Relaxed structures from a DFT study of HCHO adsorbed on Ru(0001) precovered with 2.9 tmm per nm²

They can include metastable forms and reference structures, such as a clean host or a free molecule. Learned potentials proposed many of the starting structures, and made any amorphous part.

A slab (C13H20ORu64), relaxed in rev-vdW-DF2 with the first 32 atoms held:
98
Lattice="10.8425 0 0 -5.4212 9.3898 0 0 0 22.5" pbc="T T F"
Ru 0 1.565 6
Ru 2.711 1.565 6
Ru 5.421 1.565 6
Ru 8.132 1.565 6
Ru -1.355 3.912 6
Ru 1.355 3.912 6
Ru 4.066 3.912 6
Ru 6.777 3.912 6
Ru -2.711 6.26 6
Ru 0 6.26 6
Ru 2.711 6.26 6
Ru 5.421 6.26 6
Ru -4.066 8.607 6
Ru -1.355 8.607 6
Ru 1.355 8.607 6
Ru 4.066 8.607 6
Ru 1.355 0.783 8.138
Ru 4.066 0.783 8.138
Ru 6.777 0.783 8.138
Ru 9.487 0.783 8.138
Ru 0 3.13 8.138
Ru 2.711 3.13 8.138
Ru 5.421 3.13 8.138
Ru 8.132 3.13 8.138
Ru -1.355 5.477 8.138
Ru 1.355 5.477 8.138
Ru 4.066 5.477 8.138
Ru 6.777 5.477 8.138
Ru -2.711 7.825 8.138
Ru 0 7.825 8.138
Ru 2.711 7.825 8.138
Ru 5.421 7.825 8.138
Ru 0.012 1.554 10.239
Ru 2.715 1.555 10.272
Ru 5.411 1.555 10.264
Ru 8.139 1.57 10.258
Ru -1.353 3.913 10.266
Ru 1.368 3.902 10.284
Ru 4.062 3.897 10.263
Ru 6.78 3.909 10.273
Ru 2.708 6.246 10.258
Ru -2.705 6.262 10.266
Ru 0.002 6.262 10.252
Ru 5.426 6.251 10.263
Ru -4.055 8.61 10.253
Ru -1.352 8.61 10.278
Ru 1.348 8.591 10.27
Ru 4.064 8.609 10.257
Ru 6.807 0.772 12.312
Ru 9.437 0.769 12.323
Ru 0 3.111 12.299
Ru 8.163 3.137 12.331
Ru 5.45 3.151 12.346
Ru 4.067 5.471 12.291
Ru 6.796 5.47 12.303
Ru 2.705 7.806 12.288
Ru 5.351 7.801 12.343
Ru 1.282 0.761 12.365
Ru 4.091 0.773 12.387
Ru 2.732 3.127 12.372
Ru -1.349 5.463 12.358
Ru 1.375 5.469 12.353
Ru -2.769 7.797 12.355
Ru -0.01 7.812 12.374
C 8.31 1.172 14.112
H 7.154 0.929 14.177
O 8.553 2.506 14.254
C -3.503 7.512 14.388
C -4.73 8.313 14.444
C 0.815 0.384 14.473
C 4.344 1.034 14.524
C 4.312 2.476 14.504
C 3.054 3.178 14.508
C 5.523 3.257 14.504
C -1.156 5.348 14.507
C 1.305 5.512 14.508
C 0.033 6.176 14.5
C 0.002 7.617 14.53
C 4.861 7.614 14.491
H -3.708 6.458 14.65
H -0.983 4.31 14.816
H 4.894 6.575 14.839
H 3.967 8.149 14.821
H 5.291 0.624 14.875
H -0.061 0.92 14.855
H 6.436 2.797 14.889
H 3.166 4.204 14.861
H 5.402 4.29 14.855
H 1.249 4.501 14.904
H 2.142 6.095 14.915
H 0.916 8.072 14.933
H 3.488 0.557 15.011
H 8.704 0.562 14.951
H 1.72 0.725 14.989
H 2.209 2.66 14.976
H -2.031 5.77 14.999
H -2.681 7.894 15.01
H -0.899 8.056 14.95

A slab (C13H20ORu64), relaxed in rev-vdW-DF2 with the first 32 atoms held:
98
Lattice="10.8425 0 0 -5.4212 9.3898 0 0 0 22.5" pbc="T T F"
Ru 0 1.565 6
Ru 2.711 1.565 6
Ru 5.421 1.565 6
Ru 8.132 1.565 6
Ru -1.355 3.912 6
Ru 1.355 3.912 6
Ru 4.066 3.912 6
Ru 6.777 3.912 6
Ru -2.711 6.26 6
Ru 0 6.26 6
Ru 2.711 6.26 6
Ru 5.421 6.26 6
Ru -4.066 8.607 6
Ru -1.355 8.607 6
Ru 1.355 8.607 6
Ru 4.066 8.607 6
Ru 1.355 0.783 8.138
Ru 4.066 0.783 8.138
Ru 6.777 0.783 8.138
Ru 9.487 0.783 8.138
Ru 0 3.13 8.138
Ru 2.711 3.13 8.138
Ru 5.421 3.13 8.138
Ru 8.132 3.13 8.138
Ru -1.355 5.477 8.138
Ru 1.355 5.477 8.138
Ru 4.066 5.477 8.138
Ru 6.777 5.477 8.138
Ru -2.711 7.825 8.138
Ru 0 7.825 8.138
Ru 2.711 7.825 8.138
Ru 5.421 7.825 8.138
Ru 4.057 3.895 10.226
Ru 0.017 1.563 10.259
Ru 2.708 1.558 10.268
Ru 5.418 1.56 10.264
Ru 8.136 1.555 10.267
Ru -1.34 3.909 10.265
Ru 1.364 3.903 10.29
Ru 6.777 3.912 10.26
Ru -2.697 6.27 10.263
Ru 0.003 6.264 10.261
Ru 2.716 6.259 10.264
Ru 5.419 6.25 10.256
Ru -4.052 8.612 10.287
Ru -1.357 8.611 10.265
Ru 1.345 8.607 10.274
Ru 4.064 8.61 10.254
Ru 6.777 0.796 12.307
Ru 9.444 0.766 12.345
Ru 8.121 3.137 12.283
Ru 5.464 3.184 12.341
Ru -1.354 5.449 12.344
Ru 1.365 5.467 12.314
Ru 4.1 5.525 12.325
Ru 6.796 5.472 12.288
Ru 2.691 7.802 12.327
Ru 5.422 7.776 12.307
Ru 1.331 0.756 12.391
Ru 4.099 0.822 12.371
Ru -0.029 3.108 12.362
Ru 2.742 3.179 12.365
Ru -2.712 7.834 12.374
Ru 0.006 7.824 12.361
C 4.196 6.683 14.126
H 5.018 7.526 14.188
O 2.946 7.206 14.287
C 0.88 0.641 14.519
C 9.199 0.725 14.508
C 4.485 1.293 14.454
C -0.366 1.38 14.495
C -0.341 2.826 14.484
C 4.431 2.751 14.473
C 3.129 3.404 14.496
C 5.682 3.459 14.505
C -1.385 5.527 14.487
C -1.349 6.962 14.493
C -0.048 7.597 14.508
C -2.6 7.676 14.524
H 5.476 0.933 14.767
H 8.36 1.349 14.842
H -1.294 3.243 14.818
H 3.12 4.441 14.847
H 5.679 4.499 14.843
H 0.772 6.939 14.818
H 6.538 2.891 14.887
H -2.304 5.077 14.887
H -0.476 5.077 14.883
H -3.442 7.081 14.904
H -4.65 9.004 14.87
H 3.706 9.088 14.871
H 3.693 0.806 15.032
H 1.699 1.155 15.032
H 2.358 2.813 14.996
H 0.51 3.292 14.992
H 4.507 6.014 14.955
H 0.009 8.566 14.998
H -2.568 8.67 14.96

A slab (C13H20ORu64), relaxed in rev-vdW-DF2 with the first 32 atoms held:
98
Lattice="10.8425 0 0 -5.4212 9.3898 0 0 0 22.5" pbc="T T F"
Ru 0 1.565 6
Ru 2.711 1.565 6
Ru 5.421 1.565 6
Ru 8.132 1.565 6
Ru -1.355 3.912 6
Ru 1.355 3.912 6
Ru 4.066 3.912 6
Ru 6.777 3.912 6
Ru -2.711 6.26 6
Ru 0 6.26 6
Ru 2.711 6.26 6
Ru 5.421 6.26 6
Ru -4.066 8.607 6
Ru -1.355 8.607 6
Ru 1.355 8.607 6
Ru 4.066 8.607 6
Ru 1.355 0.783 8.138
Ru 4.066 0.783 8.138
Ru 6.777 0.783 8.138
Ru 9.487 0.783 8.138
Ru 0 3.13 8.138
Ru 2.711 3.13 8.138
Ru 5.421 3.13 8.138
Ru 8.132 3.13 8.138
Ru -1.355 5.477 8.138
Ru 1.355 5.477 8.138
Ru 4.066 5.477 8.138
Ru 6.777 5.477 8.138
Ru -2.711 7.825 8.138
Ru 0 7.825 8.138
Ru 2.711 7.825 8.138
Ru 5.421 7.825 8.138
Ru 5.427 1.573 10.242
Ru 4.069 3.914 10.249
Ru 0.013 1.572 10.282
Ru 2.719 1.571 10.258
Ru 8.126 1.567 10.265
Ru -1.351 3.91 10.261
Ru 1.358 3.91 10.256
Ru 6.771 3.916 10.278
Ru 0.008 6.245 10.258
Ru 2.716 6.246 10.267
Ru 5.424 6.248 10.256
Ru -2.711 6.254 10.268
Ru -4.059 8.614 10.27
Ru -1.342 8.601 10.257
Ru 1.363 8.609 10.27
Ru 4.075 8.603 10.267
Ru 4.118 0.717 12.347
Ru 1.398 0.792 12.32
Ru 9.464 0.782 12.316
Ru 2.701 3.078 12.339
Ru 8.102 3.13 12.347
Ru -1.376 5.497 12.344
Ru -2.691 7.832 12.287
Ru 0.018 7.826 12.297
Ru 2.691 7.802 12.301
Ru 6.83 0.769 12.356
Ru -0.004 3.127 12.374
Ru 5.387 3.114 12.363
Ru 1.362 5.48 12.358
Ru 4.047 5.523 12.35
Ru 6.761 5.508 12.367
Ru 5.45 7.879 12.356
C 8.056 1.197 14.121
H 9.198 0.872 14.173
C 2.698 2.223 14.339
O 7.953 2.539 14.296
C 4.065 6.216 14.407
C 4.33 0.348 14.522
C 4.071 1.753 14.456
C 5.1 2.774 14.497
C -0.124 3.321 14.529
C -0.062 4.766 14.491
C -1.3 5.495 14.49
C 1.184 5.488 14.508
C 6.567 5.869 14.5
C 5.416 6.75 14.472
C 5.616 8.166 14.53
H 1.948 1.436 14.571
H 3.3 6.972 14.662
H 5.323 0.027 14.852
H 7.622 0.594 14.947
H 6.062 2.481 14.921
H -1.094 2.95 14.862
H 2.49 3.124 14.929
H 4.737 3.715 14.916
H -2.141 4.918 14.874
H 2.023 4.954 14.95
H -3.398 6.382 14.896
H -1.243 6.519 14.884
H 1.106 6.52 14.879
H -4.24 8.505 14.866
H 4.795 8.765 14.928
H -1.906 9.103 14.887
H 0.703 2.832 15.032
H 6.424 4.885 14.957
H 3.901 5.304 14.993

A slab (C13H20ORu64), relaxed in rev-vdW-DF2 with the first 32 atoms held:
98
Lattice="10.8425 0 0 -5.4212 9.3898 0 0 0 22.5" pbc="T T F"
Ru 0 1.565 6
Ru 2.711 1.565 6
Ru 5.421 1.565 6
Ru 8.132 1.565 6
Ru -1.355 3.912 6
Ru 1.355 3.912 6
Ru 4.066 3.912 6
Ru 6.777 3.912 6
Ru -2.711 6.26 6
Ru 0 6.26 6
Ru 2.711 6.26 6
Ru 5.421 6.26 6
Ru -4.066 8.607 6
Ru -1.355 8.607 6
Ru 1.355 8.607 6
Ru 4.066 8.607 6
Ru 1.355 0.783 8.138
Ru 4.066 0.783 8.138
Ru 6.777 0.783 8.138
Ru 9.487 0.783 8.138
Ru 0 3.13 8.138
Ru 2.711 3.13 8.138
Ru 5.421 3.13 8.138
Ru 8.132 3.13 8.138
Ru -1.355 5.477 8.138
Ru 1.355 5.477 8.138
Ru 4.066 5.477 8.138
Ru 6.777 5.477 8.138
Ru -2.711 7.825 8.138
Ru 0 7.825 8.138
Ru 2.711 7.825 8.138
Ru 5.421 7.825 8.138
Ru 1.366 8.61 10.229
Ru 0.006 1.574 10.26
Ru 2.707 1.569 10.262
Ru 5.42 1.57 10.271
Ru 8.137 1.575 10.268
Ru -1.345 3.906 10.27
Ru 1.357 3.913 10.269
Ru 4.061 3.899 10.269
Ru 6.783 3.909 10.251
Ru 0.011 6.243 10.253
Ru -2.704 6.253 10.268
Ru 2.703 6.263 10.269
Ru 5.432 6.25 10.268
Ru -4.057 8.603 10.286
Ru -1.359 8.607 10.265
Ru 4.068 8.61 10.259
Ru 1.369 0.745 12.35
Ru 4.052 0.784 12.297
Ru 6.791 0.792 12.29
Ru 9.457 0.785 12.326
Ru -1.359 5.547 12.337
Ru 4.042 5.462 12.293
Ru -2.703 7.79 12.33
Ru 2.774 7.799 12.33
Ru 5.397 7.818 12.32
Ru 0.044 7.903 12.317
Ru -0.021 3.115 12.38
Ru 2.704 3.127 12.371
Ru 5.408 3.11 12.354
Ru 8.132 3.163 12.365
Ru 1.347 5.531 12.392
Ru 6.738 5.478 12.36
C 3.942 8.189 14.114
H 5.109 7.948 14.17
O 9.112 0.129 14.261
C -1.397 6.603 14.269
C -0.025 7.117 14.409
C 0.193 8.534 14.444
C 1.421 0.689 14.508
C 1.323 2.13 14.495
C 0.029 2.759 14.512
C 2.539 2.901 14.514
C 5.515 3.107 14.507
C 7.983 3.31 14.523
C 6.688 3.936 14.498
C 6.486 5.375 14.505
C 1.067 6.14 14.49
H -2.166 7.394 14.474
H -0.771 2.09 14.828
H 5.472 5.661 14.818
H 1.171 8.905 14.774
H -0.653 9.157 14.766
H 0.553 0.174 14.923
H 2.375 0.296 14.882
H 5.658 2.092 14.901
H 3.375 2.31 14.891
H 7.988 2.287 14.918
H 4.651 3.615 14.926
H -2.052 3.92 14.921
H -1.634 5.738 14.905
H 1.982 6.54 14.937
H -0.011 3.733 15.005
H 2.48 3.896 14.967
H 0.771 5.218 15.002
H 7.242 5.977 15.012
H 3.566 7.57 14.954
